First-principles data

According to r2SCAN+D3(BJ)-ATM, a neutral Ti vacancy in KLaTi2O6 (space group Amm2) (40-atom cell) (remark: doubtful: the moment doesn't fit the electron count, so bands are partly filled on this k-mesh) has a net spin moment of the cell of 3.797 μB and a largest spin moment on one atom of 0.803 μB.
According to GGA-PBE, TaTiO4 (010) (space group No. 65) (3.4 Å thick film) has an electron affinity of 5.26 eV.